First-principles data

| Crystal | Method | Intra-adsorbate C–O bond length [Å] | Intra-adsorbate Cu–N bond length [Å] | r_max(C–N), adsorbate-internal bonds [Å] |
|---|---|---|---|---|
| Cu(CH3N(CH3)CH2C(CH3)O) adsorbed on Al/Cu-terminated θ-CuAl2(101) | rev-vdW-DF2 | 1.46 | 2.09 | 1.50 |